Computed values

1. a Si dangling bond (backed by three N) near the interface of Si3N4 on GaN(1-100), 5.0 Å into the amorphous Si3N4 from interface 2: TASK (remark: one site in one model; shallow levels aren't counted) charge state stable throughout the band gap of GaN 1 e